Calculated properties

DFT-LDA predicts that β-Si₃N₄ (P6₃/m) has a calculated electronic band gap of 4.20 eV. Measurements on Si3N4 (amorphous) find a band gap of 5.0 eV (298 K). MEAM (force field) gives rock-salt TiN (+0.75% [110] uniaxial strain) (remark: without LO-TO splitting) a highest phonon wavenumber at q = 0 (without LO–TO splitting) of 479 1/cm. DFT (r2SCAN) predicts that W4Cr (R-3m) (-1% biaxial strain in the (11-20) plane) has an average volume per atom of 14.8 Å^3/atom. rev-vdW-DF2 gives PbGeCSi (P3m1) a lattice parameter a of 3.602 angstrom, a c-axis length of 21.82 angstrom, a crystallographic density D_x of 6.500 g/cm³, a nearest-neighbor distance averaged over all atoms of 2.232 angstrom, a minimum first-shell coordination distance d_min of Ge of 2.324 angstrom and a longest Ge–neighbour distance in the first coordination sphere of 2.458 angstrom. DFT (PBEsol) gives Hf₂TiSnO₈ (Immm) a directionally averaged hole effective mass (harmonic mean) of 1.845 mₑ. DFT (PBE) predicts that SbAgSn₂Al₂ (P-6m2) has an average volume per atom of 23.1 Å^3/atom. PBE0 predicts that AlIn₂N₃ (P-3m1) has a calculated minimum direct energy gap of 2.746 eV. rSCAN gives SnPbSi2Ge4 (Fmm2) (-4.5% biaxial strain in the (001) plane) a near-Fermi-level density of states (DOS, window half-width ≈ 0.2 eV) of 0.048 states/eV per atom.